Calculated properties

At the HSE06 level, the (10-10) surface of Co4ZnGa3 in R-3m (4.6 Å film) shows a net magnetic moment of 0.73 μB per atom.

According to PBEsol, the (0001) trigonal Sn2Ti6O surface in P-3m1, no. 164 (9.4 Å film) has a surface energy of 1.99 J/m².